{"compound": "bare Pnma-NiSi(010) (shortest cell edge along b)", "system": "surface Ni atom (bonded to 4 Si, and to Cl of the adsorbate; 0.1 Å above the adsorbate-free surface's top heavy atom; one of 2 alike) beside intact adsorbed PCl3, at a coverage of 0.89/nm²", "method": "r2SCAN on r2SCAN+rVV10 geometries", "remark": "the thin slab distorts; the surface is metastable, as it has a lower form; at best metastable, as a reacted form is lower", "Bader charge on Ni in the ground state [e]": -0.33, "Bader charge on Ni in the core-hole state, including the charge of the hole [e]": 0.03, "CLS_max − CLS_min for Ni 2p3/2 over like atoms (initial state) [eV]": 0.05}